First-principles data

formula  system  method  remark  standard deviation over sites of the vertical level above valence band (charge +3 to +2) [eV]  standard deviation over sites of the vertical level above valence band (charge +1 to +2) [eV]
amorphous O0.5714In0.1429Ga0.1429Zn0.1429  gold in an interstitial position (Au_{i})  DFT-HSE06  this method missed its lab check; a learned potential made the glass; only 2 of 6 sites gave a value  0.05  0.11